* Cd4Bi2O (space group I4/mmm): WC electronic DOS in a window of about ±0.2 eV centered on the Fermi energy 0.336 states/eV per atom
* trigonal Ga$_3$AlN$_2$P$_2$ (space group P3m1): GGA-PBEsol lowest ω$_{opt}$(Γ) (< 0 if imaginary) 67.18 cm⁻¹